Simulation summary

[r2SCAN] La3Al4Ge2 (No. 12), Zn-on-Ge substitution (Zn_{Ge}), 1 of 6 replaced: substitution energy = 0.90 eV